Simulation summary

KMnICl2 (P21/m)
functional: r2SCAN+U+rVV10 shifted to the HSE06 gap
RI (long-wavelength limit): 1.75
high-frequency dielectric constant: 3.08
index of refraction at 589 nm: 1.79
long-wavelength birefringence: 0.062
double refraction for 589 nm light: 0.071
V$_d$: 31

orthorhombic Al$_4$Bi$_2$O$_9$ (Pbam)
functional: r2SCAN shifted to the HSE06 gap
RI (long-wavelength limit): 1.96
high-frequency dielectric constant: 3.84
index of refraction at 589 nm: 2.00
long-wavelength birefringence: 0.040
double refraction for 589 nm light: 0.040
V$_d$: 31

rhombohedral TlNaCsSb (R3m)
functional: r2SCAN+rVV10 shifted to the HSE06 gap
RI (long-wavelength limit): 3.16
high-frequency dielectric constant: 9.99
index of refraction at 589 nm: 4.15
long-wavelength birefringence: 0.450
double refraction for 589 nm light: 1.463
E$_{onset}$ (direct absorption, α = 1/μm): 1.37 eV

cubic perovskite ZnAgF$_3$
functional: r2SCAN shifted to the HSE06 gap
RI (long-wavelength limit): 1.63
high-frequency dielectric constant: 2.65
index of refraction at 589 nm: 1.65
V$_d$: 53
E$_{onset}$ (direct absorption, α = 1/μm): 4.91 eV
calculated offset of the absorption onset above the band gap: 1.09 eV

trigonal AgIrCs$_2$H$_6$ (P-3m1)
functional: r2SCAN shifted to the HSE06 gap
RI (long-wavelength limit): 1.88
high-frequency dielectric constant: 3.54
index of refraction at 589 nm: 1.93
long-wavelength birefringence: 0.135
double refraction for 589 nm light: 0.162
V$_d$: 24

tetragonal TiRa$_3$S$_5$ (I4/mcm)
functional: r2SCAN+rVV10 shifted to the HSE06 gap
RI (long-wavelength limit): 2.32
high-frequency dielectric constant: 5.39
index of refraction at 589 nm: 2.50
long-wavelength birefringence: 0.038
double refraction for 589 nm light: 0.070
E$_{onset}$ (direct absorption, α = 1/μm): 2.77 eV

Cs3BaMn2Br9 (P-3m1)
functional: r2SCAN+U+rVV10 shifted to the HSE06 gap
RI (long-wavelength limit): 1.80
high-frequency dielectric constant: 3.25
index of refraction at 589 nm: 1.84
long-wavelength birefringence: 0.006
double refraction for 589 nm light: 0.007
V$_d$: 30

hexagonal PbKAs (P6$_3$mc)
functional: r2SCAN shifted to the HSE06 gap + spin-orbit coupling
RI (long-wavelength limit): 3.40
high-frequency dielectric constant: 11.6
index of refraction at 589 nm: 3.68
long-wavelength birefringence: 0.633
double refraction for 589 nm light: 1.157
E$_{onset}$ (direct absorption, α = 1/μm): 0.52 eV

monoclinic C$_6$H$_{16}$Cl$_2$N$_2$O$_3$ (P2$_1$)
functional: r2SCAN+rVV10 shifted to the HSE06 gap
RI (long-wavelength limit): 1.63
high-frequency dielectric constant: 2.65
index of refraction at 589 nm: 1.64
long-wavelength birefringence: 0.038
double refraction for 589 nm light: 0.040
V$_d$: 64

SrBr2·H2O (Pnma)
functional: r2SCAN shifted to the HSE06 gap
RI (long-wavelength limit): 1.78
high-frequency dielectric constant: 3.17
index of refraction at 589 nm: 1.81
long-wavelength birefringence: 0.017
double refraction for 589 nm light: 0.018
V$_d$: 37

rhombohedral IrAuTe$_2$ (R-3m)
functional: r2SCAN+rVV10 shifted to the HSE06 gap
RI (long-wavelength limit): 3.38
high-frequency dielectric constant: 11.4
index of refraction at 589 nm: 4.61
long-wavelength birefringence: 0.307
double refraction for 589 nm light: 0.881
E$_{onset}$ (direct absorption, α = 1/μm): 1.94 eV

monoclinic K$_2$ZnCr$_2$O$_8$·2H$_2$O (C2/c)
functional: r2SCAN shifted to the HSE06 gap
RI (long-wavelength limit): 1.88
high-frequency dielectric constant: 3.55
index of refraction at 589 nm: 1.95
long-wavelength birefringence: 0.072
double refraction for 589 nm light: 0.082
V$_d$: 19

Ba3Sr2CaTe6 (C2/m)
functional: r2SCAN+rVV10 shifted to the HSE06 gap
RI (long-wavelength limit): 2.36
high-frequency dielectric constant: 5.55
index of refraction at 589 nm: 2.55
long-wavelength birefringence: 0.009
double refraction for 589 nm light: 0.016
E$_{onset}$ (direct absorption, α = 1/μm): 2.88 eV

orthorhombic EuKBr$_3$ (Cmcm)
functional: r2SCAN+rVV10 shifted to the HSE06 gap
RI (long-wavelength limit): 1.72
high-frequency dielectric constant: 2.95
index of refraction at 589 nm: 1.75
long-wavelength birefringence: 0.035
double refraction for 589 nm light: 0.050
V$_d$: 24

monoclinic Bi$_2$AgF$_8$ (C2/m)
functional: r2SCAN shifted to the HSE06 gap
RI (long-wavelength limit): 1.89
high-frequency dielectric constant: 3.58
index of refraction at 589 nm: 2.18
long-wavelength birefringence: 0.204
double refraction for 589 nm light: 0.512
E$_{onset}$ (direct absorption, α = 1/μm): 2.21 eV

CoMnGaO4 (P4122)
functional: r2SCAN+U shifted to the HSE06 gap
RI (long-wavelength limit): 2.07
high-frequency dielectric constant: 4.31
index of refraction at 589 nm: 2.20
long-wavelength birefringence: 0.184
double refraction for 589 nm light: 0.249
E$_{onset}$ (direct absorption, α = 1/μm): 2.28 eV

monoclinic PaGaI$_6$ (C2/m)
functional: r2SCAN+rVV10 shifted to the HSE06 gap
RI (long-wavelength limit): 2.34
high-frequency dielectric constant: 5.50
index of refraction at 589 nm: 2.76
long-wavelength birefringence: 0.208
double refraction for 589 nm light: 0.529
E$_{onset}$ (direct absorption, α = 1/μm): 2.15 eV

orthorhombic ordered Mg$_{0.5}$Hg$_{0.5}$Te (Pmn2$_1$)
functional: r2SCAN+rVV10 shifted to the HSE06 gap
RI (long-wavelength limit): 2.76
high-frequency dielectric constant: 7.63
index of refraction at 589 nm: 3.30
long-wavelength birefringence: 0.069
double refraction for 589 nm light: 0.403
E$_{onset}$ (direct absorption, α = 1/μm): 1.46 eV

trigonal gadolinium oxycyanamide (P-3m1)
functional: r2SCAN shifted to the HSE06 gap
RI (long-wavelength limit): 1.99
high-frequency dielectric constant: 3.98
index of refraction at 589 nm: 2.04
long-wavelength birefringence: 0.309
double refraction for 589 nm light: 0.339
V$_d$: 35

triclinic HfFeCsS$_3$ (P-1)
functional: r2SCAN shifted to the HSE06 gap
RI (long-wavelength limit): 2.73
high-frequency dielectric constant: 7.44
index of refraction at 589 nm: 2.87
long-wavelength birefringence: 0.675
double refraction for 589 nm light: 0.877
E$_{onset}$ (direct absorption, α = 1/μm): 0.97 eV

trigonal RhPbCsCl$_6$ (P312)
functional: r2SCAN+rVV10 shifted to the HSE06 gap
RI (long-wavelength limit): 1.83
high-frequency dielectric constant: 3.34
index of refraction at 589 nm: 1.88
long-wavelength birefringence: 0.047
double refraction for 589 nm light: 0.055
V$_d$: 20

Fr5CuO2Te (P4/mmm)
functional: r2SCAN+rVV10 shifted to the HSE06 gap
RI (long-wavelength limit): 1.95
high-frequency dielectric constant: 3.81
index of refraction at 589 nm: 2.05
long-wavelength birefringence: 0.022
double refraction for 589 nm light: 0.040
E$_{onset}$ (direct absorption, α = 1/μm): 3.10 eV

trigonal CrNaCs$_2$Cl$_6$ (P-3m1)
functional: r2SCAN+U+rVV10 shifted to the HSE06 gap
RI (long-wavelength limit): 1.73
high-frequency dielectric constant: 3.00
index of refraction at 589 nm: 1.76
long-wavelength birefringence: 0.007
double refraction for 589 nm light: 0.008
V$_d$: 31

Li2PbPuBr8 (P-1)
functional: r2SCAN+rVV10 shifted to the HSE06 gap
RI (long-wavelength limit): 2.04
high-frequency dielectric constant: 4.17
index of refraction at 589 nm: 2.04
long-wavelength birefringence: 0.127
double refraction for 589 nm light: 0.223
E$_{onset}$ (direct absorption, α = 1/μm): 1.66 eV

orthorhombic UPdRbS$_3$ (Cmcm)
functional: r2SCAN+rVV10 shifted to the HSE06 gap
RI (long-wavelength limit): 2.97
high-frequency dielectric constant: 8.79
index of refraction at 589 nm: 2.66
long-wavelength birefringence: 0.966
double refraction for 589 nm light: 0.947
E$_{onset}$ (direct absorption, α = 1/μm): 1.28 eV

PrHoH2Br4 (P-6m2, hexagonal)
functional: r2SCAN+rVV10 shifted to the HSE06 gap
RI (long-wavelength limit): 2.08
high-frequency dielectric constant: 4.34
index of refraction at 589 nm: 2.14
long-wavelength birefringence: 0.084
double refraction for 589 nm light: 0.099
V$_d$: 25

TiGeTe4 (Cmc21)
functional: r2SCAN+rVV10 shifted to the HSE06 gap
RI (long-wavelength limit): 3.97
high-frequency dielectric constant: 15.7
index of refraction at 589 nm: 4.38
long-wavelength birefringence: 0.655
double refraction for 589 nm light: 1.194
E$_{onset}$ (direct absorption, α = 1/μm): 0.99 eV

AuSBr (P21/c)
functional: r2SCAN+rVV10 shifted to the HSE06 gap
RI (long-wavelength limit): 3.02
high-frequency dielectric constant: 9.14
index of refraction at 589 nm: 4.25
long-wavelength birefringence: 0.751
double refraction for 589 nm light: 1.579
E$_{onset}$ (direct absorption, α = 1/μm): 1.97 eV

rhombohedral AgLaPoS (R-3m)
functional: r2SCAN shifted to the HSE06 gap + spin-orbit coupling
RI (long-wavelength limit): 3.04
high-frequency dielectric constant: 9.23
index of refraction at 589 nm: 3.83
long-wavelength birefringence: 0.035
double refraction for 589 nm light: 0.265
E$_{onset}$ (direct absorption, α = 1/μm): 1.57 eV

orthorhombic ammonium tetraborohydridoaluminate (Fddd)
functional: r2SCAN+rVV10 shifted to the HSE06 gap
RI (long-wavelength limit): 1.57
high-frequency dielectric constant: 2.46
index of refraction at 589 nm: 1.58
long-wavelength birefringence: 0.034
double refraction for 589 nm light: 0.037
V$_d$: 52

tetragonal CdCeAsO (P4/nmm)
functional: r2SCAN shifted to the HSE06 gap
RI (long-wavelength limit): 2.93
high-frequency dielectric constant: 8.56
index of refraction at 589 nm: 3.39
long-wavelength birefringence: 0.037
double refraction for 589 nm light: 0.330
E$_{onset}$ (direct absorption, α = 1/μm): 1.93 eV

triclinic CNS$_3$BrAsF$_6$ (P-1)
functional: r2SCAN+rVV10 shifted to the HSE06 gap
RI (long-wavelength limit): 2.15
high-frequency dielectric constant: 4.62
index of refraction at 589 nm: 1.49
long-wavelength birefringence: 0.833
double refraction for 589 nm light: 2.229
E$_{onset}$ (direct absorption, α = 1/μm): 1.57 eV